Task: estimate the HSE result for RaSnO3 (Pm-3m).
Answer: theoretical least direct gap 2.34 eV, theoretical band gap with spin-orbit coupling 2.12 eV, density 9.01 g/cm³ and energy above competing phases -19 meV/atom

Q: What does r²SCAN give for F₆GeHg (P4₂/m)?
A: The formation energy is -2.2 eV per atom.

Q: What does r²SCAN give for Cd₃K₂Te₄ (Ibam)?
A: The formation energy is -0.8 eV per atom.

Task: estimate the r²SCAN+rVV10 result for F₃InOZn (Amm2).
Answer: density-of-states mass of the electrons 0.37 mₑ, density-of-states mass of the holes 8.90 mₑ, electron mass in the lightest direction 0.34 mₑ, electron mass in the heaviest direction 0.41 mₑ, distance from the electrons' edge to the other spin's 0.00 eV and holes' least distance to the next band, among the states near their edge 0.15 eV